Simulation summary

compound  system  functional  remark  energy relative to the monoclinic film [meV per formula unit]
tetragonal (P42/nmc) ZrO2 with Al on 6.25% of the cation sites and Ta on 6.25% of the cation sites  clamped to the polar phase's (001) plane at +2% biaxial strain, in its own lowest orientation, one quasi-random Zr28Al2Ta2O64 cell  r2SCAN+rVV10  this method missed its lab check; the tetragonal cell is distorted, and is tetragonal only on average  54.7
polar orthorhombic (Pca21) ZrO2 with La on 12.5% of the cation sites and compensating vacancies on 3.12% of the O sites  film constrained in plane to the (001) net of the polar phase, biaxially strained by -2%, own lowest-energy orientation, alloy modeled by one Zr28La4O62 SQS  r2SCAN+rVV10  not checked against measurements; the best-oriented polar phase is strongly distorted  -43.5
antipolar orthorhombic (Pbca) ZrO2 with Sc on 12.5% of the cation sites and compensating vacancies on 3.12% of the O sites  clamped to the polar phase's (111) plane at +2% biaxial strain, in its own lowest orientation, one quasi-random Zr28Sc4O62 cell  r2SCAN+rVV10  not checked against measurements  -14.0
polar Pca2₁ Hf0.5Zr0.5O2 with cation-site fractions of 6.25% Al and 6.25% Ta  film constrained in plane to the (001) net of the polar phase, biaxially strained by +2%, own lowest-energy orientation, alloy modeled by one Hf14Zr14Al2Ta2O64 SQS  LDA  not checked against measurements  61.3